Calculated properties

Al substituting for Zr in amorphous Ni50Zr50 (averaged over sites) was studied in r²SCAN (remark: this method missed its lab check; a learned potential made the glass; some hops differ from the host atom's; only 2 sites gave a value; sites were chosen for an easy hop of the host's atom), where its ΔQ relative to Zr self-diffusion (ΔEm − Eb, vacancy mechanism, Eb > 0 for attraction) equals 0.31 eV. Al substituting for Zr in amorphous Zr61Ni39 (averaged over sites) was studied in RPBE on r2SCAN geometries (remark: the same calculation in r2SCAN missed its lab check; a learned potential made the glass; only 1 site gave a value; sites were chosen for an easy hop of the host's atom), where its ΔQ relative to Zr self-diffusion (ΔEm − Eb, vacancy mechanism, Eb > 0 for attraction) equals 0.49 eV. Au substituting for Zr in amorphous Ni50Zr50 (averaged over sites) was studied in PBEsol on r2SCAN geometries (remark: the same calculation in r2SCAN missed its lab check; a learned potential made the glass; only 1 site gave a value; sites were chosen for an easy hop of the host's atom), where its ΔQ relative to Zr self-diffusion (ΔEm − Eb, vacancy mechanism, Eb > 0 for attraction) equals 0.50 eV. Within PBEsol on r2SCAN geometries, Ir substituting for Zr in amorphous Zr41Si11N48 (averaged over sites) (remark: not checked against measurements; a learned potential made the glass; some hops don't start from their lowest state; other atoms move most in some hops; some hops differ from the host atom's; only 2 sites gave a value; sites were chosen for an easy hop of the host's atom) is found to have a ΔQ relative to Zr self-diffusion (ΔEm − Eb, vacancy mechanism, Eb > 0 for attraction) of -1.74 eV.